Compound & Symmetry & Case & Theory & 248 nm extinction ratio as a wire-grid polarizer [dB] & Pass-axis transmittance of the wire grid at 248 nm [%] \\
\hline
Fe5Al8 & I-43m & - & Meep, on r2SCAN & 33.7 & 48 \\
rhombohedral Sc₄Bi₃Se & R-3m & - & Meep, on r2SCAN & 29.4 & 45 \\
MgBi2 & C2/m & - & Meep, on r2SCAN+rVV10 & 20.7 & 50 \\
cubic VOs & Pm-3m & - & Meep, on r2SCAN & 30.9 & 61 \\
K2Fe4O7 & P-31m & - & Meep, on r2SCAN+U with the gap of HSE06 & 20.8 & 53 \\
rhombohedral NiIrF₆ & R-3 & - & Meep, on r2SCAN with the gap of HSE06 & 3.1 & 83 \\
orthorhombic ZrPdSb & Pnma & - & Meep, on r2SCAN & 30.8 & 44 \\
hexagonal PrMgGa & P-62m & - & Meep, on r2SCAN & 22.7 & 47 \\
Ruddlesden-Popper Sr₄Fe₃O₁₀ & - & - & Meep, on r2SCAN & 4.7 & 62 \\
LiMn2Al8 & Cm & - & Meep, on r2SCAN & 27.0 & 58 \\
A15 V₃Sb & Pm-3n & - & Meep, on r2SCAN & 25.0 & 44 \\
orthorhombic CaRuO₄ & Pbcn & gap: own, wavelength: 248, period: 100, width: 30, height: 150 & Meep, on r2SCAN & 17.2 & 53 \\
rhombohedral Ti₄CN₃ & R-3m & - & Meep, on r2SCAN & 42.8 & 42 \\
orthorhombic NaSrZn₂GaSi & Fmmm & - & Meep, on r2SCAN & 19.8 & 44 \\
Ta4FeGe & P4/mcc & - & Meep, on r2SCAN & 34.5 & 45 \\
cubic BaTiO₃ & - & gap: G0W0, wavelength: 248, period: 100, width: 30, height: 150 & Meep, on r2SCAN with the gap of G0W0 from r2SCAN & 25.6 & 45 \\